Crystal & Symmetry & Theory & Result \\
\hline
TlNi2IrO6 & R3 & r2SCAN+U & ρ × λ (worst axis) 157 ×10⁻¹⁶ Ω m²; degree of transport spin polarisation 100 % \\
C12H16Cl2CuN4O2 & P-1 & r2SCAN+rVV10 & E(VB) − E(VB−1) in the spin channel of the valence-band maximum 0.18 eV \\
Sr3Ni2O6 & I4/mmm & r2SCAN+U & E_f -2.15 eV/atom \\
Cr2FePt9 & P4/mmm & r2SCAN meta-GGA & saturation magnetization 0.74 T; spin polarization at the Fermi level 42 % \\